DFT results

[optB88-vdW] NbO2, sheet, +1% biaxial strain in its plane: total energy per atom referenced to zero strain = 3.291 meV atom⁻¹, average in-plane stress (tensile positive) = 2.689 N/m
[MACE-MPA-0 (machine-learned potential)] tetragonal Zn3SSe2 (space group I-4m2, no. 119), -2% uniaxial strain along [001]: total energy per atom referenced to zero strain = 1.234 meV atom⁻¹, σ (uniaxial, tension positive) = -0.855 GPa